Calculations on Ti2Zr2N3 (C2/m) (on the lattice of Ti2V2N3) with DFT (PBEsol) yield a dimensionless electron–phonon coupling λ$_{el}$-ph of 0.379 and an electron MFP at room temperature of 7.549 nm.
Calculations on tetragonal ordered Ba$_{0.5}$Sr$_{0.5}$Te (P4/mmm, tetragonal) (+1% uniaxial strain along [001]) with PET-OMat-S (machine-learned potential) yield an elastic strain energy of 0.806 meV per atom and a stress along the uniaxial loading direction (positive for tension) of 0.617 GPa.
Calculations on tetragonal LaAuZn$_2$Sn (I4mm, tetragonal) (on the lattice of SrAuZn2Sn) with DFT (PBEsol) yield a phonon-induced electrical resistivity parallel to the basal plane at room temperature of 30.62 μΩ·cm, a phonon-limited resistivity along the c axis at room temperature of 35.80 μΩ·cm, a dimensionless electron–phonon coupling λ$_{el}$-ph of 0.610 and an electron MFP at room temperature of 5.440 nm.
With B3LYP+SOC, we obtain for tetragonal BeGaAlSe$_4$ (I$\bar{4}$, tetragonal) (-0.8% biaxial strain in the (001) plane) a cell volume per atom of 23.4 Å³/atom.
With r2SCAN meta-GGA, we obtain for monoclinic HfNb$_2$MoC$_4$ (P2/m, monoclinic) a theoretical band gap E$_g$ of 0.00 eV.
Calculations on rhombohedral FrLuSe$_2$ (R$\bar{3}$m, rhombohedral) (+1.6% biaxial strain in the (10-10) plane, other dimensions held) with r²SCAN+SOC yield an elastic strain energy of 4.924 meV per atom and an average in-plane stress (σ$_{xx}$ + σ$_{yy}$)/2 (tensile > 0) of 1.480 GPa.
With r²SCAN+D3(BJ), we obtain for CuCNSe (P63mc) a cell volume per atom of 19.1 Å³/atom.
With HSE06 hybrid DFT, we obtain for monoclinic Si$_3$C (C2/m, monoclinic) a theoretical band gap E$_g$ of 0.00 eV.
Calculations on cubic lithium tetracyanoborate (P$\bar{4}$3m, cubic) with B3LYP yield a theoretical band gap E$_g$ of 8.39 eV.
With HSE06 hybrid DFT, we obtain for open-framework Si (Si24) (Cmcm) a theoretical band gap E$_g$ of 1.03 eV. As measured, Si (Cmcm) has a band gap of 1.3 eV (Si24, orthorhombic, direct, approximate value).
Calculations on rhombohedral RbAuF$_6$ (R$\bar{3}$, rhombohedral) with r2SCAN meta-GGA (remark: doubtful) yield a m$_e$* of 4.95 m_e.
With PET-OMAD-S (machine-learned potential), we obtain for CdZn2Se3 (P3m1) (at 3 GPa) a cell volume per atom of 23.1 Å³/atom.
Calculations on tetragonal MgAg$_2$SiSe$_4$ (I$\bar{4}$2m, tetragonal) with r2SCAN meta-GGA yield a frequency of the lowest Γ-point optical mode (negative values denote imaginary frequencies) of 38.70 cm⁻¹.
Calculations on hexagonal Hf$_2$Zr$_3$NbN$_6$ (P$\bar{6}$2m, hexagonal) with DFT (PBEsol) yield an elastic stiffness coefficient c$_{33}$ of 561.5 GPa, an elastic stiffness coefficient c$_{44}$ of 122.9 GPa, a Poisson's ratio from the Hill-averaged bulk and shear moduli of 0.259, an isotropic aggregate V$_P$ of 7.107 km/s, an isotropic aggregate V$_S$ of 4.054 km/s and a Debye temperature from elastic constants of 595.7 K.
Calculations on triclinic MgBi$_4$O$_8$ (P$\bar{1}$, triclinic) with GW (G₀W₀@HSE06) yield a theoretical band gap E$_g$ of 2.52 eV.
Calculations on orthorhombic InGaS$_3$ (Cmc2$_1$, orthorhombic) (+1.5% biaxial strain in the (010) plane) with rVV10 yield a frequency of the lowest Γ-point optical mode (negative values denote imaginary frequencies) of 40.03 cm⁻¹.
Calculations on tetragonal LaRu$_2$P$_2$ (I4/mmm, tetragonal) with PET-OMat-S (machine-learned potential) (remark: without LO-TO splitting) yield a highest optical phonon frequency at Γ of 373 cm⁻¹.
Calculations on full-Heusler TiFe$_2$Sn (+1.8% shear strain between [001] and [110]) with r2SCAN meta-GGA yield a theoretical lowest direct bandgap of 0.369 eV.
Calculations on monoclinic PdPt$_7$Ge$_2$ (Cm, monoclinic) with r2SCAN meta-GGA yield a frequency of the lowest Γ-point optical mode (negative values denote imaginary frequencies) of 48.88 cm⁻¹.
Calculations on tetragonal PbVO$_2$H (P4/mmm, tetragonal) with DFT (PBEsol) (remark: not the ground state; doubtful) yield an elastic stiffness coefficient c$_{44}$ of 54.33 GPa, a Poisson's ratio from the Hill-averaged bulk and shear moduli of 0.298, an isotropic aggregate V$_P$ of 4.978 km/s, an isotropic aggregate V$_S$ of 2.672 km/s and a Debye temperature from elastic constants of 395.2 K.
Calculations on tetragonal La$_3$O$_4$I (P4/mmm, tetragonal) with r²SCAN+D3(BJ)-ATM yield a m$_e$* of 1.86 m_e.
With DFT (PBEsol), we obtain for tetragonal TaIrGa$_5$ (P4/mmm, tetragonal) a cell volume per atom of 16.2 Å³/atom.
With PBE0, we obtain for tetragonal HgZnSn$_2$Sb$_4$ (I$\bar{4}$, tetragonal) (remark: doubtful: the k-mesh, or the interpolation on it, may be too coarse) a theoretical lowest direct bandgap of 0.445 eV.
With OFR2, we obtain for YMn₂Ga₂C (P4/mmm, tetragonal) (under uniaxial strain of -3% in the [100] direction) (remark: doubtful: the run may have ended in a false, metastable or unconverged electronic or spin state) a largest local magnetic moment (spin contribution) of 2.547 μ_B.
Calculations on hexagonal Ru$_2$Ir (P$\bar{6}$m2, hexagonal) with PET-OMat-S (machine-learned potential) (remark: without LO-TO splitting) yield a highest optical phonon frequency at Γ of 258 cm⁻¹.
With HSE06 hybrid DFT, we obtain for orthorhombic RuGe (Pnma, orthorhombic) (on the lattice of NiGe) a DOS within ~0.4 eV of E$_F$ of 0.553 states/eV per atom and a highest zone-center phonon frequency of the computed cell of 342.7 cm⁻¹.
Calculations on monoclinic Cs$_3$In$_2$I$_5$ (C2/m, monoclinic) with HSE06 hybrid DFT yield an average nearest-neighbor distance at the 6-coordinate Cs site of 3.849 Å.
With DFT (PBEsol), we obtain for hexagonal ScPtGa (P$\bar{6}$m2, hexagonal) (remark: without LO-TO splitting) a highest optical phonon frequency at Γ of 239 cm⁻¹.
Calculations on tetragonal YPd$_6$Al (P4/mmm, tetragonal) with r²SCAN-L (remark: doubtful: it includes the strain energy of another functional's geometry) yield an E$_{form}$ of -0.70 eV per atom.
With SOGGA11, we obtain for monoclinic Ga$_2$AlSbAs$_2$ (Cm, monoclinic) a harmonic mean of the directional hole effective masses of 0.136 m_e.
With SevenNet-l3i5 (machine-learned potential), we obtain for tetragonal BaCo$_2$Si$_2$ (I4/mmm, tetragonal) a Voigt–Reuss–Hill shear modulus of 33.47 GPa, a Young's modulus E in the Hill approximation of 86.61 GPa, an elastic stiffness coefficient c$_{11}$ of 140.7 GPa, an elastic stiffness coefficient c$_{12}$ of 31.97 GPa, an elastic stiffness coefficient c$_{13}$ of 51.82 GPa and an elastic stiffness coefficient c$_{33}$ of 86.32 GPa.
Calculations on CaAg (Cmcm) with r2SCAN meta-GGA yield a DOS within ~0.2 eV of E$_F$ of 0.564 states/eV per atom and a mean carrier speed at the Fermi energy of 5.859 10⁵ m/s.